## hexagonal ZrCr6P4 (P-6m2), Zr_{Cr}^{0} (11-fold site), 33-atom cell, from the pure elements
MACE-MPA-0 (machine-learned potential) results
ΔE_f: -0.4 eV

## monoclinic Sr2ZnTeO6 (C2/m), Cl_{O} (5-fold site), 1 in 24
DFT-r2SCAN results
ΔE_sub: 3.4 eV